crystal, symmetry, method, result
Ti2Fe4O9, Cc, r2SCAN meta-GGA, compression modulus 197 GPa
CoY2La, Pnma, "a learned potential, on slabs that it relaxed and DFT didn't", "mean surface energy γ of the equilibrium morphology (slabs relaxed by ML force field, not by DFT) 1.14 J/m²; Wulff area fraction of the main facet family from slabs relaxed with a machine-learning potential but not with DFT 16 %; flatness of the Wulff polyhedron based on surface slabs relaxed only with a machine-learned force field 1.032; elongation of the Wulff construction from slabs optimized with a machine learning interatomic potential but not with DFT 1.01; Wulff shape sphericity (MLIP-relaxed slabs, no DFT relaxation) 0.98"